First-principles data

We ran HSE on Ga substituting for Ni (next to 6 Te) in Ni2SbTe3 (P-3m1) (1 in 12) and found that its N(E) within ~0.4 eV of EF is 0.377 states/eV per atom.
When LiOH (Ama2) is calculated with GGA-PBEsol, the calculated band gap Eg is 4.48 eV.
When silicon on the gallium site (site 1 of 3) in Sr2Ir3PtGa4 (P-4m2) (1 out of 16) is calculated with BEEF-vdW (remark: doubtful: it includes the strain energy of another functional's geometry), the substitution energy is -0.39 eV.
We ran LDA on InGa3N2As2 (R3m) (remark: doubtful: it includes the strain energy of another functional's geometry) and found that its enthalpy of formation is -0.07 eV atom⁻¹.